HSE06 gives an interstitial platinum atom in TiO2 glass (average over sites) (remark: this method missed its lab check; a learned potential made the glass) a vertical level position in the gap measured from EV, charge change 0 to +1 of 1.44 eV and an E_CBM − ε_vert(0→+1) of 2.80 eV.